DFT results

In the lab, unstrained ZnO (P63mc) shows an electron mass of 0.27 m_e (mean value). With GLLB-SC, we obtain for wurtzite ZnO (+0.8% biaxial strain in the (0001) plane) an electron band mass of 0.23 m₀.
Calculations on K2Te (space group Fm-3m) (+1% uniaxial strain along [001]) with SCAN yield an electron band mass of 0.31 m₀.
Calculations on fluorite-type HgF2 with PBEsol+D3(BJ) yield an electron band mass of 0.28 m₀.
With DFT (PBEsol), we obtain for ordered Mg0.5Hg0.5S (space group P-4m2, tetragonal) (-3% uniaxial strain along [001], other dimensions held) an electron band mass of 0.15 m₀.
With DFT (r2SCAN), we obtain for cubic perovskite CsHgF3 (at 2.5 GPa) an electron band mass of 0.35 m₀.
With DFT (PBEsol), we obtain for C1 Li2 N2 (space group I4/mmm, tetragonal) (at 9 GPa) an electron band mass of 0.66 m₀.
With BLYP, we obtain for ordered Sc0.5Al0.5N (space group C2/m, monoclinic) an electron band mass of 0.63 m₀.
With PBE+D4, we obtain for Ag1 Cl4 K3 (space group Pm-3m, cubic) an electron band mass of 0.38 m₀.